Within transition-state theory on optB88-vdW//r²SCAN+rVV10, tetrakis(tert-butoxo)hafnium adsorbed on a full inhibitor layer of acetylacetone (enol) (bound by Hacac + NH2* → C5H7O2* + NH3; 3.4 per nm²) on amorphous Si3N4 with 4.3 NH2 and 4.3 NH per nm² (1.16 nm² cell, gas at 10 Pa) (remark: not checked against measurements; crowded by its periodic images; one patch of a glass that a learned potential made; the slab has a lower form; with estimated vibrations) is found to have a common logarithm of the fraction of sites occupied by the intact molecule at equilibrium at 250 °C, disregarding reactions of -4.4.
A Zn atom (bonded to 3 O; to 4 O without the defect; 2.29 Å from the defect) at an O vacancy (charge 0; the missing O was bonded to 1 In and 3 Zn; nearest metals Zn at 1.8 Å, In at 1.9 Å, Zn at 2.3 Å and Zn at 2.7 Å) in low-density a-InGaZnO₄ (ρ = 5.24 g/cm³) was studied in HSE06 on r²SCAN geometries (remark: such values missed their lab check; a learned potential made the glass), where its ⁶⁷Zn quadrupolar coupling constant C_Q equals 50.0 MHz.
Co on Mg's site in MgO in Fm-3m (in its lowest form at each charge) was studied in HSEsol (remark: the spin is unsure; not checked against measurements), where its relaxation volume in charge state +1 with the Fermi level at the valence band maximum equals -4.0 Å3, its ΔV_rel (q = +1, E_F = E_C) equals 6.1 Å3, its change in formation energy per unit tensile biaxial strain in the (001) plane for charge state +1 with the Fermi level at the valence band maximum equals 60 meV/% and its strain derivative of the defect formation energy under uniaxial tension along [110], charge state +1, Fermi level at the VBM equals 28 meV/%.
One H2O molecule in HfO₂ (amorphous) was studied in PBE0-D3(BJ) on r²SCAN+rVV10 geometries (remark: not checked against measurements; a learned potential made the glass; for the intact gas, which may also react with the glass), where its solution energy at the most stable site (relative to the free gas, negative if bound, median of 5 cells) equals -0.50 eV.
the reaction SiH3I* → SiH2I* + H* on Si-terminated NiSi2(111) was studied in harmonic transition-state theory on optB88-vdW//rev-vdW-DF2 (remark: the same calculation in rev-vdW-DF2 missed its lab check on barriers), where its log10 of the forward rate constant in s⁻¹ at 200 °C equals 7.3, its log10 of the forward rate constant in s⁻¹ at 300 °C equals 8.2, its log10 of the forward rate constant in s⁻¹ at 400 °C equals 8.7, its log10(k_rev/s⁻¹) at 300 °C, per site at unit coverages equals 1.8 and its log10 of the reactive sticking coefficient at 300 °C equals -3.7.
aqueous [NbO(O2)2(H2O)2]⁻ (roughly pentagonal bipyramidal, singlet, ligand bound by 4 O; ligand, in any protonation state: peroxide) was studied in ωB97M-V/SMD//B3LYP-D4 with no outer waters, where its highest occupied orbital eigenvalue ε_H equals -8.864 eV, its lowest unoccupied MO energy (orbital may be spatially diffuse) equals 0.790 eV, its implicit-solvent free energy of solvation equals -401.1 kJ/mol and its dipole moment about the center of mass equals 12.67 D.
The reaction [I]* + HfCl4 → Cl* + [I]HfCl3 at a full inhibitor layer of iodoethane (bound by EtI → C2H4* + I* + ½ H2; 2.5 per nm²) on clean Ru(0001) surface (1.57 nm² periodic slab, gas held at 10 Pa) was studied in transition-state theory on optB88-vdW//r²SCAN+rVV10 (remark: not checked against measurements; no saddle was found; the products lie above the transition state; with estimated vibrations), where its log10 of the net turnover frequency in s⁻¹ at 150 °C, neglecting competing reactions equals -9.5, its log10 of the net turnover frequency in s⁻¹ at 250 °C, neglecting competing reactions equals -6.8 and its log10 of the net turnover frequency in s⁻¹ at 350 °C, neglecting competing reactions equals -4.9.
Within rev-vdW-DF2, H absorbed interstitially just under the (111) surface of Al (2.0 H/nm², most stable site at a depth of 2.15–4.3 Å) (remark: this method missed its lab check on pure metals) is found to have a hydrogen absorption energy E_abs referenced to gas-phase 1/2 H₂ (negative values are exothermic) of 0.57 eV and an E_rel with respect to H_ads of 0.34 eV.
Within PBEsol, WSi2 in I4/mmm (C11b structure, under a constant hydrostatic tension of 2 GPa, in tension along [001], other stresses relaxed, stress and strain counted from the hydrostatic state) is found to have a tensile Cauchy stress σ at a strain of 1% of 4.90 GPa, a tensile Cauchy stress σ at a strain of 2.5% of 11.4 GPa, a tensile Cauchy stress σ at a strain of 5% of 20.0 GPa and a tensile Cauchy stress σ at a strain of 7.5% of 26.5 GPa.
Within HSE06 (partly with r²SCAN force constants) + T-matrix and Boltzmann transport, a vacancy on C's site in 4H-SiC in P63mc (4H polytype, quasi-cubic (k) C site, charge +2, no free-carrier scattering, 1e20 defects/cm³) (remark: the same calculation in r2SCAN missed its lab check on dopants that give free carriers; the defect's scattering is probably a little low; from a small supercell, whose images affect the defect strongly; a lower structure may have been missed; this charge state may not be the stable one) is found to have a κ_lat perpendicular to c at room temperature of 199 W/m-K and a κ_ph(300 K) along c of 176 W/m-K.
Within rev-vdW-DF2, one W-for-Si substitution 4.5 Å deep in IrSi(011) with Si termination (indexed with b < a < c) (remark: this method missed its lab check on pure metals; a whole plane shifted sideways, so it may depend on the slab's size) is found to have a substitution energy of W for Si relative to bulk W and bulk Si of 2.10 eV.
Within optB88-vdW//rev-vdW-DF2, Al(CH₃)₂Br* → Al(CH₃)Br* + CH₃* on Mo(321) (remark: the same calculation in rev-vdW-DF2 missed its lab check; the saddle is mainly another motion than the bond's breaking; further bonds break past the saddle) is found to have a forward activation barrier from the adsorbed reactant of 0.02 eV and a TS energy vs. gas-phase reactant of -2.78 eV.